First-principles data

Hf2PdCu2 (I4/mmm)
functional: DFT (PBEsol)
computed band gap Eg: 0.00 eV